Task: estimate the PET-OMat-S (machine-learned potential) result for ZnPdSc (space group Cmcm).
Answer: volume per atom 17.5 Å³ per atom

Task: estimate the rVV10 result for TiPBr (space group P6̄m2) (-1.5% (0001) biaxial strain).
Answer: volume per atom 22.9 Å³ per atom